With r2SCAN, we obtain for Bi substituting for Sn in Cu2CdSnS3Se (space group Cm) (1 in 4) a lattice constant a of 8.003 Å, a lattice constant b of 8.030 Å, a lattice constant c of 6.854 Å, a mean distance from the doped site to its 4 nearest neighbours of 2.674 Å and a change in volume per atom of 1.567 %.
Calculations on the point defect Mn_Si (site 4 of 5) in Si5CGe4 (space group No. 8) (1 in 20) with HSEsol yield a density of states within about 0.4 eV of the Fermi level of 0.052 states/eV per atom, a spin polarisation near the Fermi level of 50.39 %, a net spin moment of the cell of 3.115 μB and a largest spin moment on one atom of 3.332 μB.
With HSE03, we obtain for the (001) W4AlSe8 surface (space group No. 216) (15.2 Å film) a density of states within about 0.2 eV of the Fermi level of 0.365 states/eV per atom.
With PBEsol, we obtain for the (10-10) surface of Mg6MnGa2 (space group P-62m) (6.9 Å film) (remark: not the ground state) a net moment of 0.38 μB per atom.